## BaZrNbSe5 in P-1, triclinic
r2SCAN results
atomic volume: 28 Å³ per atom

## In3Ge2 in R-3m, rhombohedral
r2SCAN results
atomic volume: 27 Å³ per atom